{"formula": "monoclinic WO(P2O7)", "sg": "#14", "xc": "r2SCAN", "formation enthalpy [eV atom⁻¹]": -2.24}
{"formula": "orthorhombic Ca2Ni2Ge3", "sg": "#63", "xc": "r2SCAN", "interband ε2 at 3 eV": 14, "interband ε2 at 5 eV": 9.0}